| Crystal | System | Functional | Remark | Result |
|---|---|---|---|---|
| freestanding HfO2 membrane with (110) faces and 6 cation layers, derived from the tetragonal P42/nmc polymorph | indexed on a 3.6 × 3.6 × 5.2 Å cell, with 3 H2O taken up on each face per 26 Å² cell | r²SCAN on r²SCAN+rVV10 geometries | the same calculation in r2SCAN+rVV10 missed its lab check; the bare film was held to its symmetry | ΔE_ads per H2O vs. the bare slab (exothermic if negative) -1.414 eV |
| polar o-phase (Pca21) Hf0.5Zr0.5O2 (011) film with 8 layers of metal ions and vacuum on both sides | polar axis c, Hf and Zr in alternate planes, at +1.5% biaxial strain, with 1 × (OH⁻ added on the positive face and H⁺ added on the negative face) per 39 Å² cell | r²SCAN+rVV10 | not checked against measurements; rough, as the bare film leaves this phase | reaction energy ΔE per +/− charge pair deposited on the surfaces of the adsorbate-free slab, with H2O as reactant (negative if downhill) -1.285 eV |
| polar o-phase (Pca21) ZrO2 (001) film with 6 layers of metal ions and vacuum on both sides | polar axis c, with 1 × (F⁻ added on the positive face and O replaced by F on the negative face) per 27 Å² cell | HSE06 on r²SCAN+rVV10 geometries | not checked against measurements; rough, as the bare film leaves this phase | E(modified film + released H2O) − E(bare film + consumed HF), per pair of charges added to the faces -1.707 eV |